First-principles data

Q: What does HSE06 on r2SCAN geometries give for a Ga atom (bonded to 4 O; 2.84 Å from the defect) at an O vacancy with one H 4.3 Å away (charge -1; as H on metal; the missing O was bonded to 2 In and 2 Zn; the metals nearest to the vacant site are In at 1.7 Å, Zn at 1.9 Å, Zn at 2.0 Å, Zn at 2.6 Å and Zn at 3.3 Å) in amorphous In-Ga-Zn-O (In:Ga:Zn = 1:1:2) (remark: such values missed their lab check; a learned potential made the glass; it may ionize in a larger cell; metals trap two of the electrons, and in HSE06 such forms are almost never as stable as charge +1; includes a lasting rearrangement of the glass)?
A: The quadrupole coupling C_Q of ⁷¹Ga is -22.1 MHz.

Task: estimate the r2SCAN-D4/SMD//B3LYP-D4 with no outer waters result for the aqueous conversion of [Ba(C2H5O7P2)(H2O)6]⁻ (distorted dodecahedral, singlet, ligand bound by 2 phosphoryl O, protonated at alcohol O and phosphoryl O) to [Ba(C2H5O7P2)(H2O)5]⁻ (dodecahedral, singlet, ligand bound by 3 phosphoryl O, protonated at alcohol O and phosphoryl O) (balanced by liquid water; ligand, in any protonation state: 1-hydroxyethane-1,1-diphosphonate) (remark: not checked against measurements).
Answer: standard Gibbs energy change at 25 °C -5.2 kJ/mol

Task: estimate the TASK result for interstitial gallium near the interface between amorphous SiO2 and amorphous InGaZnO4 in model 2 (2.3 Å into the amorphous SiO2 from interface 2, bonded to 5 O at charge +3, bonded to 1 O at charge +1) (remark: one site in one model; one charge is only metastable; not converged with the cell's size; an unsure charge correction; its depth differs with its charge; the same calculation in HSE06 missed its lab check).
Answer: transition level above valence band of amorphous InGaZnO4 (+3/+2) 2.84 eV

Task: estimate the LDA result for silicon-doped Hf0.25Zr0.75O2, monoclinic P21/c polymorph, 6.25% cation-site doping (stress-free, one quasi-random Zr23Hf7Si2O64 cell) (remark: not checked against measurements).
Answer: shortest edge of the pseudocubic cell 5.098 Å, middle edge of the pseudocubic cell 5.106 Å and longest edge of the pseudocubic cell 5.292 Å

Q: What does r2SCAN with HSE06 band edges + a polaron self-interaction correction give for the point defect K_Hf in HfZrO4 (HZO) (Cmmm) (remark: such peaks were too low in GaN)?
A: The emission peak if radiative (electron capture at charge -2) is 2.73 eV.

Task: estimate the r2SCAN on HSE06 geometries result for the point defect Rh_i in monoclinic hafnium oxide (charge +2, spin 1/2, about Ci symmetry).
Answer: net spin on all the Hf atoms 0.00 electrons, net spin on all the O atoms 0.21 electrons and net spin on all the Rh atoms 0.79 electrons

Task: estimate the HSE06 on r2SCAN geometries result for heavily doped Si (Fd-3m) with Ti substituting for 0.781% of the host atoms (3.9×10²⁰ cm⁻³) (periodic array of neutral dopants, at the undoped r2SCAN lattice, no spin-orbit coupling) (remark: not checked against measurements).
Answer: shift of the valence band edge on doping (aligned at the host's cores) -0.047 eV, spectral weight kept by the valence band edge 96 %, share of the valence band edge on Ti 4.8 %, shift of the conduction band edge on doping (aligned at the host's cores) -0.032 eV, spectral weight kept by the conduction band edge 86 % and share of the conduction band edge on Ti 19 %

Q: What does PBEsol + non-self-consistent spin-orbit coupling on rescaled r2SCAN geometries give for an unsupported 1.76-nm-thick nanosheet with (110) faces, made of Os2Al3 (I4/mmm) (8 atomic layers, 300 K, current along [1-1-1]) (remark: not checked against measurements)?
A: The ballistic conductance per width (Fermi level shifted by -0.2 eV) is 8.11 G₀/nm, the ballistic conductance per width (Fermi level shifted by -0.1 eV) is 6.90 G₀/nm, the ballistic conductance per width (Fermi level shifted by +0.1 eV) is 5.54 G₀/nm and the ballistic conductance per width (Fermi level shifted by +0.2 eV) is 4.11 G₀/nm.